Calculated properties

Formula & Case & Functional & Remark & Activation barrier for diffusion [eV] \\
\hline
an extra S atom in amorphous WSi2 & in one cell, at the highest saddle of the easiest endless path, with nearby atoms Si 2.11, Si 2.12, Si 2.34, W 2.72 Å away, without zero-point energy & PBEsol on rescaled r2SCAN geometries & not checked against measurements; a most stable site has a host atom moved to another place, and a lower one may have been missed; for H in metallic glasses such barriers are mostly above the measured ones; a learned potential made the glass & 3.28 \\
an extra S atom in amorphous Ti37Al27C36 & mean over cells, without zero-point energy & r2SCAN & not checked against measurements; a site's energy may be too low, if the glass itself settled; a cell of the glass isn't fully settled; the settled glass's own saddles weren't calculated, which makes the barrier unsure; a most stable site has a host atom moved to another place, and a lower one may have been missed; the glass itself settled at a site, which makes this unsure; for H in metallic glasses such barriers are mostly above the measured ones; a learned potential made the glass & 2.24 \\